Crystal  Case  Functional  Remark  Result
SiHCl* → SiH* + Cl* on Mo(321)  -  RPBE//rev-vdW-DF2  -  activation barrier from the adsorbed reactant 0.20 eV
elementary step BHN(C(CH₃)(NCH₃))(CH₃)* → BH* + Me-amd* on the (0001) surface of ruthenium  Me-amd: N,N'-dimethylacetamidinate  r2SCAN+rVV10//rev-vdW-DF2  the same calculation in rev-vdW-DF2 missed its lab check  activation barrier from the adsorbed reactant 1.13 eV
the reaction CO* → C* + O* on Si-terminated C54-TiSi2(111)  -  rev-vdW-DF2  this method missed its lab check; the surface itself rearranges; a much lower path may exist; only an estimate, as no saddle converged  activation barrier from the adsorbed reactant 1.01 eV; energy of the transition state relative to the gas-phase reactant -0.32 eV
the reaction CH3CH2C* → CH3CHC* + H* on Pt(111)  -  RPBE//rev-vdW-DF2  -  activation barrier from the adsorbed reactant 1.21 eV
AlBrCl₂_ads → AlBrCl_ads + Cl_ads on aluminum-terminated Al₃Ti(110)  -  rev-vdW-DF2  this method missed its lab check  activation barrier from the adsorbed reactant 0.22 eV; energy of the transition state relative to the gas-phase reactant -1.90 eV
surface reaction SiHF* → SiH* + F* on the Si-terminated MnP-type RhSi(011) surface (axes b < a < c)  -  rev-vdW-DF2  this method missed its lab check  activation barrier from the adsorbed reactant 0.46 eV
loss of one O atom from adsorbed CO₂ to the Ni/Si-terminated NiSi(111) surface, leaving CO* and O*  -  RPBE//rev-vdW-DF2  -  activation barrier from the adsorbed reactant 0.55 eV; energy of the transition state relative to the gas-phase reactant 0.25 eV
the reaction Co(acac)* → Co(CH3C(O)CHC(CH2)O)* + H* on Si-terminated CoSi2(111)  acac: acetylacetonate  r2SCAN+rVV10//rev-vdW-DF2  the same calculation in rev-vdW-DF2 missed its lab check  activation barrier from the adsorbed reactant 1.05 eV
BH₂Cl* → BH₂* + Cl* on Rh(111)  -  r2SCAN+rVV10//rev-vdW-DF2  the same calculation in rev-vdW-DF2 missed its lab check; the slab's lower magnetic state isn't used  activation barrier from the adsorbed reactant 0.45 eV; energy of the transition state relative to the gas-phase reactant -2.24 eV
B2* ⟶ 2 B* on Al₃Ta(110) with Al termination  -  optB88-vdW//rev-vdW-DF2  the same calculation in rev-vdW-DF2 missed its lab check  activation barrier from the adsorbed reactant 2.11 eV
dissociation of adsorbed Ir(CH₂CHCHCH₂) into Ir* and CH₂CHCHCH₂* on Ir(111)  -  rev-vdW-DF2  this method missed its lab check  activation barrier from the adsorbed reactant 1.05 eV
the reaction cyclo[CH(Si)CHCHCHCH]* → (Cp)* + Si* on Si-terminated IrSi(011) (axes b < a < c)  -  rev-vdW-DF2  this method missed its lab check  activation barrier from the adsorbed reactant 0.47 eV
RhI* → Rh* + I* step on the mixed Al–Rh-terminated RhAl(110) slab  -  RPBE//rev-vdW-DF2  -  activation barrier from the adsorbed reactant 0.31 eV
the reaction HCOOH* → CHOH* + O* on Cu(111)  -  RPBE//rev-vdW-DF2  the reactant is unbound in this method, so this means little  activation barrier from the adsorbed reactant 2.22 eV
reaction Al(CH3CH(CH2)CH3)(CH3CH(CH3)O)* → Al(CH3CH(CH3)O)* + CH3CH(CH2)CH3* on Al-terminated γ-TiAl(110)  -  rev-vdW-DF2  this method missed its lab check  activation barrier from the adsorbed reactant 0.98 eV
CH₃CH₂C* → CH₃CHC* + H* on Si-terminated TiSi(210) (b < c < a)  -  RPBE//rev-vdW-DF2  -  activation barrier from the adsorbed reactant 0.62 eV